Computed values

Boltzmann equation in r²SCAN+rVV10 gives InAgSiTe<sub>4</sub> [I-4, no. 82] (temperature: 300) a mean lattice thermal conductivity at 300 K by the Boltzmann equation in r2SCAN of 1.92 W/(m K), a lattice thermal conductivity in its worst direction at 300 K by the Boltzmann equation in r2SCAN of 1.76 W/(m K), a ratio of the best direction's lattice thermal conductivity to the worst's at 300 K by the Boltzmann equation in r2SCAN of 1.27 and a mean width of the phonons, as a share of their frequency, in r2SCAN with dispersion forces at 300 K of 1.7 %.
DFT-r2SCAN gives LaBaF<sub>5</sub> [C2/c, no. 15] a volume of 17 Å³ per atom.
DFT-HSE06 predicts that nitrosyl fluoride [P2<sub>1</sub>/m, no. 11] has a computed band gap of 4.8 eV.
Eliashberg theory (on r²SCAN's linear response, with PBEsol's spin-orbit correction) gives Nb<sub>2</sub>Ta<sub>3</sub> [I4/mmm, no. 139] a Sommerfeld coefficient γ in r2SCAN, with any correction for spin-orbit coupling of 33.23 mJ/(mol K²), a superconducting temperature by anisotropic Eliashberg theory in r2SCAN, with any correction for spin-orbit coupling of 11.6 K, an electron-phonon coupling λ of 1.16, a superconducting temperature by isotropic Eliashberg theory of 11.4 K, a spread of the superconducting gap over the Fermi surface in r2SCAN, with any correction for spin-orbit coupling of 21 % and a London penetration depth without defects of 37 nm. Measurements on Nb0.4Ta0.6 (alloy, Im-3m) find a superconducting temperature of 5.31 K.
phonons at Γ and the response to a field (r²SCAN+rVV10) predicts that CdMgGe<sub>2</sub>P<sub>4</sub> [I-4, no. 82] (temperature: 600, carriers: electrons, doping: 19) has a static permittivity, as AMSET was given it of 11.7 and a polar phonon's effective energy of 44 meV.
phonons at Γ and the response to a field (r²SCAN+rVV10) gives Ga<sub>4</sub>SrSe<sub>7</sub> [Pc, no. 7] (temperature: 900, bands: hse06, carriers: holes, doping: 19) a static permittivity, as AMSET was given it of 11.4 and a polar phonon's effective energy of 17 meV.
DFT-PBEsol predicts that the (015) surface plane of Pt<sub>2</sub>Nb [Immm, no. 71] has a surface energy of 2.6 J/m².
r²SCAN+rVV10 predicts that Cd<sub>4</sub>TeSe<sub>3</sub> [P-43m, no. 215] has a shear modulus of 14 GPa and a Young's modulus of 39 GPa.
r²SCAN+U predicts that V<sub>6</sub>CdCu<sub>9</sub>Rb<sub>2</sub>O<sub>26</sub> [Pm, no. 6] (remark: the magnetic order is undecided) has a magnetic moment of 0.0 μB per atom.
DFT-HSE06 predicts that RbAs [P2<sub>1</sub>2<sub>1</sub>2<sub>1</sub>, no. 19] has a computed least direct gap of 1.29 eV.
HSE06, on the structure from r²SCAN gives InGd<sub>3</sub>O<sub>6</sub> [R-3, no. 148] an electronic permittivity in HSE06 of 3.76.
DFT-r2SCAN predicts that the (212) surface plane of Be<sub>3</sub>Mn [P4/mmm, no. 123] has a surface energy of 2.7 J/m².